PBEsol gives SiPb (P63mc) (remark: doubtful) a DOS within ~0.2 eV of EF of 0.082 states/eV per atom.
LDA predicts that NaCl-type yttrium monobismuthide has a DOS within ~0.2 eV of EF of 0.152 states/eV per atom and an avg. Fermi velocity vF of 6.910 10⁵ m/s.
BLYP predicts that PbHgF3 (R3c) has a DOS within ~0.2 eV of EF of 0.564 states/eV per atom.
PBEsol gives HfZr4C2N3 (R-3m) a DOS within ~0.2 eV of EF of 0.247 states/eV per atom.
When Nb (Im-3m) is measured, the melting point is 2468 °C (annealed). PBEsol predicts that bcc columbium has a DOS within ~0.2 eV of EF of 1.490 states/eV per atom, an avg. Fermi velocity vF of 5.711 10⁵ m/s and a melting point of 2648 K.
WC predicts that Ir (iridium) (No. 227) has a DOS within ~0.2 eV of EF of 1.748 states/eV per atom.
r2SCAN gives LiCdPtSn (No. 216) a DOS within ~0.2 eV of EF of 0.262 states/eV per atom, an avg. Fermi velocity vF of 10.10 10⁵ m/s, a GH of 29.32 GPa, a Young's modulus (Voigt–Reuss–Hill average) of 79.91 GPa, a c11 of 111.3 GPa and a c12 of 90.01 GPa.
LAK gives Fe2Co3Pt3 (No. 115) a DOS within ~0.2 eV of EF of 0.510 states/eV per atom, a spin polarization near the Fermi level of -52.62 % and a largest atomic spin magnetic moment of 3.324 μ_B.
PBEsol gives TiMoN2 (P-3m1) (remark: doubtful) a DOS within ~0.2 eV of EF of 0.256 states/eV per atom.
LDA gives TaSiC2 (No. 25) a DOS within ~0.2 eV of EF of 0.359 states/eV per atom.
PBE gives SrTaO3 (No. 221) (using the SrRuO3 cell parameters) (remark: doubtful) a DOS within ~0.2 eV of EF of 0.199 states/eV per atom.
WC predicts that tr3-calcium disilicide has a DOS within ~0.2 eV of EF of 0.247 states/eV per atom and an avg. Fermi velocity vF of 4.094 10⁵ m/s.